Calculated properties

Compound, Symmetry, Case, Functional, Remark, Result
Sr3SSe2, P-3m1, at 1 GPa, PBEsol+D3(BJ), -, calculated band gap E_g 1.95 eV
YSc3Cu4Si4, "C2/m, monoclinic", -, DFT (r2SCAN), -, mean density of states in a window of roughly ±0.4 eV centred on E_F 0.399 states/eV per atom; maximum phonon frequency at Γ (simulation cell) 368.9 cm-1
SiSeSF5, "Cm, monoclinic", -, r2SCAN+D3(BJ), -, V/N 15.0 A^3/atom
In5AlAs3Bi3, "P3m1, trigonal", -, N12, without LO-TO splitting, highest optical phonon frequency at Γ 331 cm-1
ScLiSe2, "P-3m1, trigonal", -, DFT (r2SCAN), -, m_e* 0.64 mₑ
In5AlP4As2, "P3m1, trigonal", -, WC, -, calculated min. direct gap 0.336 eV
GaSb4P2As3, I-4m2, -, DFT-LDA, -, min. optical phonon freq. at Γ (imag. as negative) -36.81 cm-1
CoNiCuSn2, P3m1, -2% biaxial strain in the (11-20) plane, CHGNet 0.3.0 (machine-learned potential), -, "strain energy 4.730 meV atom⁻¹; average in-plane normal stress (+ tensile, − compressive) -2.478 GPa"